Calculated properties

[r2SCAN+rVV10 shifted to the HSE06 gap] Al1 Se3 Y1 (Ama2, #40): refractive index na at 589 nm = 2.52, refractive index along the b axis at 589 nm = 2.42, n (E ∥ c, λ = 589 nm) = 2.53
[r2SCAN shifted to the HSE06 gap] Cu10 S13 Sb4 Zn2 (I-42m, #121): ordinary-ray index of refraction at a wavelength of 589 nm = 3.50, n (E ∥ c, λ = 589 nm) = 3.68
[r2SCAN shifted to the HSE06 gap] delafossite SmCuO2: ordinary-ray index of refraction at a wavelength of 589 nm = 2.20, n (E ∥ c, λ = 589 nm) = 2.03
[r2SCAN shifted to the HSE06 gap] Ac1 O6 Pu1 Sc1 (P-31c, #163): ordinary-ray index of refraction at a wavelength of 589 nm = 2.18, n (E ∥ c, λ = 589 nm) = 2.00
[r2SCAN shifted to the HSE06 gap] Ag2 In1 S4 Y1 (Imma, #74): refractive index na at 589 nm = 3.01, refractive index along the b axis at 589 nm = 3.14, n (E ∥ c, λ = 589 nm) = 3.05
[r2SCAN+rVV10 shifted to the HSE06 gap] Ce1 Cs1 Po2 (R-3m, #166): ordinary-ray index of refraction at a wavelength of 589 nm = 2.70, n (E ∥ c, λ = 589 nm) = 2.50
[r2SCAN+rVV10 shifted to the HSE06 gap] C10H14 (P2_1/c, #14): refractive index n at 34° from [100] (λ = 589 nm) = 1.59, refractive index along the b axis at 589 nm = 1.75, refractive index at 55° from [001] at a wavelength of 589 nm = 1.83
[r2SCAN+U shifted to the HSE06 gap] Ba2 Ni1 O6 Po1 (C2/m, #12): refractive index n at 12° from [100] (λ = 589 nm) = 2.30, refractive index along the b axis at 589 nm = 2.31, refractive index at 33° from [001] at a wavelength of 589 nm = 2.33
[r2SCAN+rVV10 shifted to the HSE06 gap] elemental bromine (Cmce, #64): refractive index na at 589 nm = 1.70, refractive index along the b axis at 589 nm = 2.85, n (E ∥ c, λ = 589 nm) = 3.69
[r2SCAN shifted to the HSE06 gap] LiPdF4 (P21/c): refractive index nearly perpendicular to (100) at a wavelength of 589 nm = 1.85, refractive index along the b axis at 589 nm = 1.95, refractive index at 5° from [001] at a wavelength of 589 nm = 2.04
[r2SCAN shifted to the HSE06 gap] K3 Np2 O9 Sc1 (P-3m1, #164): ordinary-ray index of refraction at a wavelength of 589 nm = 2.18, n (E ∥ c, λ = 589 nm) = 2.20
[r2SCAN+rVV10 shifted to the HSE06 gap] Te4 V1 (P4/mcc, #124): ordinary-ray index of refraction at a wavelength of 589 nm = 5.27, n (E ∥ c, λ = 589 nm) = 3.90
[r2SCAN shifted to the HSE06 gap] TmScO2Se (P21/m): refractive index nearly perpendicular to (100) at a wavelength of 589 nm = 2.31, refractive index along the b axis at 589 nm = 2.35, refractive index at 3° from [001] at a wavelength of 589 nm = 2.49
[r2SCAN shifted to the HSE06 gap] Cu2AsO5 (Cmcm): refractive index na at 589 nm = 3.07, refractive index along the b axis at 589 nm = 2.98, n (E ∥ c, λ = 589 nm) = 2.89
[r2SCAN shifted to the HSE06 gap] ordered In0.5GaAl0.5S3 (C2/c, #15): refractive index at 27° from [001] at a wavelength of 589 nm = 2.60, refractive index along the b axis at 589 nm = 2.66, refractive index n at 39° from [100] (λ = 589 nm) = 2.73
[r2SCAN+rVV10 shifted to the HSE06 gap] C12H13NO3 (P2_1, #4): refractive index n at 24° from [100] (λ = 589 nm) = 1.60, refractive index along the b axis at 589 nm = 1.77, refractive index at 14° from [001] at a wavelength of 589 nm = 1.87